First-principles data

Crystal, Symmetry, Case, Method, E_strain [meV/atom], "Uniaxial stress (+ tensile, − compressive) [GPa]"
AlZnScO4, R3m, "ε = -3.6% along [0001], all other strain components zero", DFT (LDA), 14.70, -12.82